## Sn₇ZnO₈ (No. 8), +2% uniaxial strain along [100], other dimensions held
rev-vdW-DF2 results
mean NN distance: 2.137 Å
shortest bond length from Sn to its first coordination sphere: 2.140 Å
maximum distance from Sn to its first-shell neighbors: 2.407 Å

## TiVGe2 (Pmm2), +1.5% shear strain between [001] and [010]
DFT (PBE) results
mean NN distance: 2.643 Å
shortest bond length from Ti to its first coordination sphere: 2.673 Å
maximum distance from Ti to its first-shell neighbors: 2.946 Å